gas-phase formation of Ge(OCH<sub>3</sub>)<sub>4</sub> and H<sub>2</sub> from GeH(OCH<sub>3</sub>)<sub>3</sub> and CH<sub>3</sub>OH by protonolysis by ωB97X-D3(BJ) → Ge–H interatomic distance for the bond that reacts in the first reactant 1.53 angstrom, Mayer's bond order for the reacting germanium-hydrogen bond in the first-listed reactant 0.95, Hirshfeld charge q_Ge in reactant 1 0.57 e, r(H-O) for the reacting bond of reactant 2 0.96 angstrom, Mayer bond order (MBO) of the reactive H–O bond in the second reactant 0.98